Computed values

| Crystal | System | Theory | Remark | Result |
|---|---|---|---|---|
| ZrO₂:Eu (Pca2₁, 6.25% cation-site substitution, 1.56% of O sites vacant for charge balance) | 0 GPa, Zr₃₀Eu₂O₆₃ quasirandom supercell, single configuration | LDA | not checked against measurements; 4f levels left out | theoretical band gap (counting any defect levels) 3.55 eV |
| Tb-substituted m-phase ZrO₂ (P21/c) with a Tb cation fraction of 12.5% and a compensating O-vacancy fraction of 3.12% | 0 GPa, Zr₂₈Tb₄O₆₂ quasirandom supercell, single configuration | r2SCAN+rVV10 | not checked against measurements; 4f levels left out | theoretical band gap (counting any defect levels) 3.99 eV |
| AlN constrained to the flat-layered hexagonal structure and containing 6.25% Ca on a cation basis plus compensating V_N on 2.08% of the N sublattice | 0 GPa, Al₄₅Ca₃N₄₇ quasirandom supercell, single configuration | HSE06 on r2SCAN+rVV10 geometries | this method missed its lab check | theoretical band gap (counting any defect levels) 2.29 eV |
| bilayer of ZrSSe (S-Zr-Se from the bottom) on ZrS₂ in AbC BaC stacking | stacking sequence read from the bottom up, capital letters denote anions, lattice-matched by strain | r2SCAN+rVV10 | not checked against measurements | theoretical band gap 0.88 eV |